Calculated properties

[a mean-field microkinetic model on RPBE//rev-vdW-DF2 (worse than guessing on published processes)] thermal ALD of CuAl on Al/Cu-terminated η2-CuAl(001) (axes b < c < a) from Cu(P(CH3)3)Cp, then Al(C2H5)3, doses: 10 Pa for 2 s then 100 Pa for 10 s, with 5 s purges (remark: this model missed its lab check; the precursor already loosens a ligand as it lands; the model has no sink for the precursor's carbon, so any that stays limits growth; no growth of CuAl; that may be false, as this functional puts deposition too far uphill): net Al deposition per ALD cycle at 100 °C = 0.00 atoms/nm², net Cu deposition per ALD cycle at 100 °C = 0.00 atoms/nm²
[a mean-field microkinetic model on RPBE//rev-vdW-DF2 (worse than guessing on published processes)] thermal ALD of CuAl2 on Al/Cu-terminated θ-CuAl2(101) from [Cu(Me-amd)]2, then AlH3(N(CH3)3), doses: 10 Pa for 2 s then 100 Pa for 10 s, with 5 s purges, Me-amd: N,N'-dimethylacetamidinate (remark: this model missed its lab check; growth from the precursor alone may be false; the precursor already loosens a ligand as it lands; the model has no sink for the precursor's carbon, so any that stays limits growth; saturation is unsure, as dense layers rebuild the surface; growth, off the film's composition, with solid AlN favoured; the amount may depend on the film's assumed reach; the co-reactant alone keeps depositing its own metal; the cycles swing, perhaps falsely, and their mean is taken): net Al deposition per ALD cycle at 400 °C = 54 atoms/nm², net Cu deposition per ALD cycle at 400 °C = 13 atoms/nm²